Computed values

We ran HSE06+D3 on Hg₃S₂ (P3₂21) and found that its calculated band gap is 1.8 eV.
We ran r²SCAN+rVV10 on Au₂F₈Sn (P1̄) and found that its volume is 14 Å³/atom.
We ran DFT (r2SCAN) on Ti2Ni2In (P42/mnm) and found that its density is 7.40 g/cm³, its energy above competing phases is -73 meV/atom, its cohesive energy is 4.66 eV/atom and its states at Fermi level is 0.63 per eV per atom.
When petedunnite (CaO₆Si₂Zn) (C2/c) is calculated with DFT (r2SCAN), the formation energy is -2.9 eV/atom.
When Mg₂N₂Zn (P6₃/mmc) is calculated with r²SCANh, the calculated least direct gap is 1.38 eV and the density is 3.91 g/cm³.
When VReO6 (P1) is calculated with r²SCAN+rVV10, the shear modulus is 48.3 GPa and the Young's modulus is 115 GPa.
We ran DFT (PBE) on BBeMg (F4̄3m) and found that its bulk modulus is 95 GPa.
We ran DFT (r2SCAN) on MnSiZr (P6̄2m) and found that its net magnetic moment is 0.9 μB/atom.
When Al₂FeMn₅ (Amm2) is calculated with r²SCAN+rVV10, the density is 5.98 g/cm³, the cohesive energy is 3.86 eV/atom and the states at Fermi level is 0.57 per eV per atom.
We ran DFT (r2SCAN) on B₂CaNiRu₂ (Imma) and found that its formation energy is -0.3 eV/atom.
When B₂Ru₂Th (Fddd) is calculated with DFT (PBE), the formation energy is -0.6 eV/atom.
We ran DFT (r2SCAN) on As₄BaMn₄Sr (P4/mmm) and found that its net magnetic moment is 0.0 μB/atom.
We ran hybrid DFT (HSE06) on CuLu₂S₄Tl (R3m) and found that its calculated band gap is 2.0 eV.
When Ag₂CdGeS₄ (I4̄2m) is calculated with a fit to the RPA's screening (on r²SCAN's bands), the inverse range of the screening is 1.25 Å⁻¹.
When InTaOBr4 (C2) is calculated with HSE06+D3, the volume is 26 Å³/atom.
When Ga₄LiTi₃ (P4̄m2) is calculated with DFT (r2SCAN), the net magnetic moment is 0.3 μB/atom.